Task: estimate the r2SCAN+rVV10 result for diamond(100)-(2×1), with one H on each dimer atom, after replacing 11.9 H per nm² by Br (1.01 nm² cell) (remark: a rebuilt layer, which a real surface needn't reach; from a provisional projection).
Answer: ICOHP_avg before modification (unbroken backbonds to C neighbors, lifted surface C coordinated to 1 added Br) -10.65 eV and ⟨ICOHP⟩ of intact backbonds to C after modification (lifted surface C bound to 1 added Br) -15.17 eV